DFT results

crystal & system & functional & remark & infrared band strength per cell for out-of-plane polarisation [km/mol] \\
\hline
alpha-cristobalite SiO2 (101) surface carrying 4.9 × 10¹⁴ single silanols/cm² & band of the rock of CH3 bonded to Si (mixed with the antisymmetric Si-C stretch of CH3 bonded to Si; the 2nd highest in wavenumber of 3 such; 2 modes per cell) at the reacting site before the step O-SiMe3* + SiH2Cl2 → O-SiH2Cl* + SiMe3Cl (earlier: SiMe3(NMe2) binds at O-H and loses NMe2 as HNMe2), 1.6 nm² cell & rev-vdW-DF2 & not checked against measurements & 0.2 \\